Simulation summary

compound; space group; theory; distance between the nearest copper and tellurium atoms [Å]; distance between the nearest hafnium and tellurium atoms [Å]; distance between the nearest cesium and tellurium atoms [Å]
CsCuHfTe3; P2_1/m; r²SCAN+rVV10; 2.61; 2.79; 3.74